Computed values

r2SCAN meta-GGA run on ordered Sc0.5Al0.5N (R-3m), at 5 GPa (remark: without LO-TO splitting) finished: maximum zone-center phonon frequency (no LO-TO splitting) = 719 cm⁻¹
DFT-LDA run on Bi2SSeTe (P21/m) finished: shear modulus (VRH average) = 21.66 GPa, aggregate Young's modulus Y (VRH) = 54.06 GPa, isotropic Poisson ratio (VRH) = 0.248
r2SCAN-L run on Pd3Sn (Pmmn) finished: density of electronic states g(E) within roughly 0.2 eV on either side of the Fermi level = 0.388 states/eV per atom
HSE06 hybrid DFT run on InZnGa6 (P4/mmm) finished: softest optical mode frequency at q = 0 (negative if unstable) = -49.12 cm⁻¹
GGA-PBEsol run on L12 Ni3Ge (Pm-3m) finished: V/N = 10.9 A^3/atom
PET-OMAD-S (machine-learned potential) run on Mg3NSb (Pm-3m) finished: V/N = 16.3 A^3/atom
HSEsol run on KAuS3 (C2/c) finished: calculated band-gap energy = 2.70 eV
SevenNet-0 (machine-learned potential) run on MoPd3 (Pmmn) (remark: without LO-TO splitting) finished: maximum zone-center phonon frequency (no LO-TO splitting) = 190 cm⁻¹
HSE12 run on NbRhCu4 (F-43m), at 9 GPa finished: density of electronic states g(E) within roughly 0.2 eV on either side of the Fermi level = 0.100 states/eV per atom
r2SCAN meta-GGA run on ZrSi2CGe2 (Imm2), +1.5% biaxial strain in the (100) plane finished: largest Ge–ligand distance in the first coordination shell = 2.499 Å, out-of-plane strain ε_⊥ for the (100) orientation = -0.816 %
GGA-PBEsol run on TaRuAl (I4mm) finished: bulk modulus B = 203 GPa
GGA-PBEsol run on Nb4CN (Cmmm), on the lattice of Hf4CN finished: density of electronic states g(E) within roughly 0.2 eV on either side of the Fermi level = 0.751 states/eV per atom
r2SCAN meta-GGA run on NbMoCN (P-6m2) finished: E_form = -0.49 eV/atom
HSE06 hybrid DFT run on Ca2RhCuGa (Imm2), at 1.5 GPa finished: calculated band-gap energy = 0.00 eV
MGGAC run on MnSnF6 (Fm-3m) (remark: not the ground state; doubtful) finished: orientationally averaged effective hole mass (harmonic average) = 2.202 m_0
GAM run on ScTiP (P4/nmm) finished: density of electronic states g(E) within roughly 0.4 eV on either side of the Fermi level = 0.798 states/eV per atom
GGA-PBEsol run on Ta2CrIr (P4/mmm) (remark: without LO-TO splitting) finished: maximum zone-center phonon frequency (no LO-TO splitting) = 272 cm⁻¹
PBEsol+DMFT run on Pd3O4 (Cmmm) finished: largest lasting magnetic moment of any d shell in the paramagnetic regime = 1.568 μ_B, largest instantaneous d-shell magnetic moment = 1.704 μ_B
GGA-PBEsol run on Cu2CdSiSe2Te2 (Fmm2) (remark: without LO-TO splitting) finished: maximum zone-center phonon frequency (no LO-TO splitting) = 372 cm⁻¹
GGA-PBEsol run on Si3C (R3m), at 2.5 GPa finished: (ρλ)_ab = 12.51 10⁻¹⁶ Ω m², c-axis resistivity–mean free path product = 15.46 10⁻¹⁶ Ω m²
HSE06 hybrid DFT run on SnGeSi4 (Imm2), at 2 GPa finished: calculated band-gap energy = 0.84 eV
GGA-PBEsol run on ordered In0.8Al0.2As (I-4m2) finished: bulk modulus B = 58 GPa
PET-MAD-S 1.6 (machine-learned potential) run on RaPbSeO6 (P312) finished: V/N = 16.1 A^3/atom
r2SCAN+SOC run on Lu4SnN2S (P-6m2) finished: E_form = -1.70 eV/atom